Simulation summary

crystal; system; method; substitutional energy [eV]
γ-MgAgSb; S dopant on a Sb site (S_Sb), 1 out of 8; GGA-PBEsol; 0.3